Task: estimate the r2SCAN result for Na₂SrPbI₆ in R3, rhombohedral.
Answer: directional harmonic mean hole mass ⟨1/mh*⟩⁻¹ 1.781 m₀

Q: What does r²SCAN+rVV10 give for ordered CdBeSe₀.₅Te₁.₅ in P3m1, trigonal?
A: The average electron effective mass is 0.18 m₀.

Task: estimate the HISS result for Cd₆SSeTe₄ in P3m1, trigonal.
Answer: theoretical E_gap 0.00 eV

Task: estimate the PBEsol result for ordered KCuSe₀.₂₅S₀.₇₅ in Imm2, orthorhombic (+2.4% biaxial strain in the (010) plane).
Answer: total energy per atom referenced to zero strain 11.24 meV per atom and average in-plane stress (tensile positive) 3.286 GPa

Q: What does r²SCANh give for Co₂P₂O₇ in C2/m, monoclinic?
A: The maximum local spin moment is 2.717 μB.

Q: What does PBEsol give for cubic Laves phase TiCo₂ (+5.4% shear strain between [001] and [110]) (remark: without LO-TO splitting)?
A: The highest Γ-point phonon frequency is 402 1/cm.

Task: estimate the rVV10 result for InBrCl₂ in P1, triclinic.
Answer: cell volume per atom 28.5 A^3/atom

Task: estimate the HSE06 result for VRh in P2/m.
Answer: Debye temperature from elastic constants 462.3 K

Task: estimate the rVV10 result for V2Se in P4/nmm (on the lattice of V2Te).
Answer: theoretical E_gap 0.00 eV

Task: estimate the r²SCAN+D4 result for CaP₄ in P2₁/c, monoclinic.
Answer: cell volume per atom 22.8 A^3/atom

Task: estimate the HSE06 result for Be₂Cd₃STe₄ in Imm2, orthorhombic (at 6 GPa).
Answer: theoretical smallest direct gap 2.053 eV

Q: What does MS-B86bl give for SrIr₂O₆ in P3̄1m, trigonal?
A: The theoretical E_gap is 0.00 eV.